DFT results

[PBEsol on HSE06 geometries] beta-silicon nitride (space group P63/m, no. 176), tantalum interstitial (Ta(i)), charge 0, spin 1/2, about S6 symmetry, nucleus: Ta with 6 N at 2.44 Å and 6 Si at 2.76 Å, part of the defect and with the most spin (remark: transition-metal guests' couplings missed their lab check; much of the isotropic part may be the PAW potential's error; the PAW potential made test molecules' isotropic parts too large; the orbital term is left out, and may be large; the isotropic part lacks core polarization): isotropic hyperfine interaction parameter for tantalum-181 = 1923 MHz